Calculated properties

HISS gives Sn on Zn's site near the interface of amorphous Al2O3 on amorphous InGaZn4O7 (7.0 Å into the amorphous InGaZn4O7 from interface 2, at a site bonded to 4 O) (remark: one site in one model; shallow levels aren't counted) a charge state stable throughout the band gap of amorphous InGaZn4O7 of 2 e.